Calculated properties

Crystal & Symmetry & Case & Theory & Remark & Result \\
\hline
tetragonal Fe1 Zn1 & P4/nmm, no. 129 & - & r²SCAN & - & surface energy weighted by Wulff facet area fractions 1.579 J/m^2; fraction of the Wulff shape covered by the predominant {hkl} family 27 %; Wulff shape flatness 1.15; elongation of the crystal's equilibrium form 1; sphericity (Wulff construction) 0.93; E$_{f}$ of a 5 nm nanoparticle 0.192 eV atom⁻¹ \\
Sr2Au6Si3 & R-3c & - & r²SCAN & - & surface energy weighted by Wulff facet area fractions 0.67 J/m^2; fraction of the Wulff shape covered by the predominant {hkl} family 53 %; Wulff shape flatness 1.023; elongation of the crystal's equilibrium form 1; sphericity (Wulff construction) 0.93; E$_{f}$ of a 5 nm nanoparticle -0.362 eV atom⁻¹ \\
monoclinic N4 Y3 Zr2 & C2/m, no. 12 & - & r²SCAN & - & surface energy weighted by Wulff facet area fractions 1.327 J/m^2; fraction of the Wulff shape covered by the predominant {hkl} family 68 %; Wulff shape flatness 1; elongation of the crystal's equilibrium form 1.13; sphericity (Wulff construction) 0.82; E$_{f}$ of a 5 nm nanoparticle -1.543 eV atom⁻¹ \\
monoclinic Pt1 Si1 U1 & C2/m, no. 12 & - & r²SCAN & - & surface energy weighted by Wulff facet area fractions 1.41 J/m^2; fraction of the Wulff shape covered by the predominant {hkl} family 32 %; Wulff shape flatness 1.11; elongation of the crystal's equilibrium form 1.15; sphericity (Wulff construction) 0.91; E$_{f}$ of a 5 nm nanoparticle -0.635 eV atom⁻¹ \\
monoclinic Ag7 Sn3 & P2$_{1}$/m, no. 11 & - & r2SCAN+rVV10 & - & surface energy weighted by Wulff facet area fractions 0.876 J/m^2; fraction of the Wulff shape covered by the predominant {hkl} family 21 %; Wulff shape flatness 1; elongation of the crystal's equilibrium form 1.06; sphericity (Wulff construction) 0.94; E$_{f}$ of a 5 nm nanoparticle 0.165 eV atom⁻¹ \\
hexagonal Ge1 Te1 Zr2 & P6$_{3}$/mmc, no. 194 & - & r2SCAN+rVV10 & with most of the surface rearranged & surface energy weighted by Wulff facet area fractions 1.06 J/m^2; fraction of the Wulff shape covered by the predominant {hkl} family 52 %; Wulff shape flatness 1; elongation of the crystal's equilibrium form 1.07; sphericity (Wulff construction) 0.94; E$_{f}$ of a 5 nm nanoparticle -0.594 eV atom⁻¹ \\
orthorhombic Ni9 Sb2 Ta1 & Pmmn, no. 59 & - & r²SCAN & - & surface energy weighted by Wulff facet area fractions 1.68 J/m^2; fraction of the Wulff shape covered by the predominant {hkl} family 17 %; Wulff shape flatness 1; elongation of the crystal's equilibrium form 1.1; sphericity (Wulff construction) 0.94; E$_{f}$ of a 5 nm nanoparticle 0.014 eV atom⁻¹ \\
delafossite CuRhO$_{2}$ & R$\bar{3}$m, no. 166 & face: (0 0 1) & r2SCAN+U & - & surface energy weighted by Wulff facet area fractions 1.32 J/m^2; fraction of the Wulff shape covered by the predominant {hkl} family 74 %; Wulff shape flatness 1; elongation of the crystal's equilibrium form 1.4; sphericity (Wulff construction) 0.88; E$_{f}$ of a 5 nm nanoparticle -0.749 eV atom⁻¹ \\
rhombohedral S2 Sc3 Te2 & R$\bar{3}$m, no. 166 & - & r2SCAN+rVV10 & - & surface energy weighted by Wulff facet area fractions 0.367 J/m^2; fraction of the Wulff shape covered by the predominant {hkl} family 60 %; Wulff shape flatness 3.45; elongation of the crystal's equilibrium form 1; sphericity (Wulff construction) 0.71; E$_{f}$ of a 5 nm nanoparticle -1.655 eV atom⁻¹ \\
orthorhombic Pt2 Ta1 & Cmcm, no. 63 & - & r²SCAN & - & surface energy weighted by Wulff facet area fractions 2.24 J/m^2; fraction of the Wulff shape covered by the predominant {hkl} family 21 %; Wulff shape flatness 1.01; elongation of the crystal's equilibrium form 1.17; sphericity (Wulff construction) 0.93; E$_{f}$ of a 5 nm nanoparticle -0.525 eV atom⁻¹ \\
MgHfO3 & R-3 & - & r²SCAN & - & surface energy weighted by Wulff facet area fractions 1.33 J/m^2; fraction of the Wulff shape covered by the predominant {hkl} family 32 %; Wulff shape flatness 1.54; elongation of the crystal's equilibrium form 1; sphericity (Wulff construction) 0.92; E$_{f}$ of a 5 nm nanoparticle -3.290 eV atom⁻¹ \\
rhombohedral S3 Sb1 Sc4 & R$\bar{3}$m, no. 166 & - & r2SCAN+rVV10 & - & surface energy weighted by Wulff facet area fractions 0.725 J/m^2; fraction of the Wulff shape covered by the predominant {hkl} family 100 %; Wulff shape flatness 1; elongation of the crystal's equilibrium form 1.01; sphericity (Wulff construction) 0.81; E$_{f}$ of a 5 nm nanoparticle -1.728 eV atom⁻¹ \\
ScZr2N3 & P-3m1 & - & r²SCAN & - & surface energy weighted by Wulff facet area fractions 1.552 J/m^2; fraction of the Wulff shape covered by the predominant {hkl} family 100 %; Wulff shape flatness 1; elongation of the crystal's equilibrium form 1; sphericity (Wulff construction) 0.81; E$_{f}$ of a 5 nm nanoparticle -1.872 eV atom⁻¹ \\
rock-salt ScS & Fm$\bar{3}$m, no. 225 & - & r2SCAN+rVV10 & - & surface energy weighted by Wulff facet area fractions 0.776 J/m^2; fraction of the Wulff shape covered by the predominant {hkl} family 100 %; Wulff shape flatness 1; elongation of the crystal's equilibrium form 1; E$_{f}$ of a 5 nm nanoparticle -2.024 eV atom⁻¹ \\
tetragonal Fe2 Ni3 & I4/mmm, no. 139 & - & r2SCAN+rVV10 & - & surface energy weighted by Wulff facet area fractions 2.78 J/m^2; fraction of the Wulff shape covered by the predominant {hkl} family 38 %; Wulff shape flatness 1.022; elongation of the crystal's equilibrium form 1; sphericity (Wulff construction) 0.96; E$_{f}$ of a 5 nm nanoparticle 0.153 eV atom⁻¹ \\
Ti$_{2}$AlC MAX phase & - & - & r²SCAN & - & surface energy weighted by Wulff facet area fractions 2.20 J/m^2; fraction of the Wulff shape covered by the predominant {hkl} family 40 %; Wulff shape flatness 1; elongation of the crystal's equilibrium form 1.09; sphericity (Wulff construction) 0.93; E$_{f}$ of a 5 nm nanoparticle -0.546 eV atom⁻¹ \\
ZrB & Pnma & - & r²SCAN & - & surface energy weighted by Wulff facet area fractions 2.37 J/m^2; fraction of the Wulff shape covered by the predominant {hkl} family 20 %; Wulff shape flatness 1.061; elongation of the crystal's equilibrium form 1.07; sphericity (Wulff construction) 0.95; E$_{f}$ of a 5 nm nanoparticle -0.484 eV atom⁻¹ \\
monoclinic S4 Sc6 Si1 & C2/m, no. 12 & - & r²SCAN & - & surface energy weighted by Wulff facet area fractions 0.763 J/m^2; fraction of the Wulff shape covered by the predominant {hkl} family 66 %; Wulff shape flatness 1.04; elongation of the crystal's equilibrium form 1.01; sphericity (Wulff construction) 0.81; E$_{f}$ of a 5 nm nanoparticle -1.556 eV atom⁻¹ \\
Mn3Fe & P4/mmm & - & r²SCAN & - & surface energy weighted by Wulff facet area fractions 2.027 J/m^2; fraction of the Wulff shape covered by the predominant {hkl} family 30 %; Wulff shape flatness 1.02; elongation of the crystal's equilibrium form 1; sphericity (Wulff construction) 0.97; E$_{f}$ of a 5 nm nanoparticle 0.255 eV atom⁻¹ \\
tetragonal Hf1 Sn1 Y1 & I4/mmm, no. 139 & - & r²SCAN & - & surface energy weighted by Wulff facet area fractions 1.08 J/m^2; Wulff shape flatness 1.57; elongation of the crystal's equilibrium form 1; E$_{f}$ of a 5 nm nanoparticle -0.352 eV atom⁻¹ \\
SrZnGe2 & P21/m & - & r2SCAN+rVV10 & - & surface energy weighted by Wulff facet area fractions 0.77 J/m^2; fraction of the Wulff shape covered by the predominant {hkl} family 20 %; Wulff shape flatness 1.174; elongation of the crystal's equilibrium form 1.04; sphericity (Wulff construction) 0.93; E$_{f}$ of a 5 nm nanoparticle -0.338 eV atom⁻¹ \\
tetragonal Cr8 Ru1 & I4/mmm, no. 139 & - & GGA-PBEsol & - & surface energy weighted by Wulff facet area fractions 3.47 J/m^2; Wulff shape flatness 1; elongation of the crystal's equilibrium form 1.05; sphericity (Wulff construction) 0.95; E$_{f}$ of a 5 nm nanoparticle 0.367 eV atom⁻¹ \\
tetragonal In1 Zn2 Zr2 & P4/mbm, no. 127 & - & r²SCAN & - & surface energy weighted by Wulff facet area fractions 1.58 J/m^2; fraction of the Wulff shape covered by the predominant {hkl} family 31 %; Wulff shape flatness 1; elongation of the crystal's equilibrium form 1.06; sphericity (Wulff construction) 0.96; E$_{f}$ of a 5 nm nanoparticle -0.132 eV atom⁻¹ \\
monoclinic Ge1 Li2 Te3 & C2/m, no. 12 & - & r2SCAN+rVV10 & with most of the surface rearranged & surface energy weighted by Wulff facet area fractions 0.11 J/m^2; fraction of the Wulff shape covered by the predominant {hkl} family 69 %; Wulff shape flatness 1.14; elongation of the crystal's equilibrium form 1.61; sphericity (Wulff construction) 0.834; E$_{f}$ of a 5 nm nanoparticle -0.456 eV atom⁻¹ \\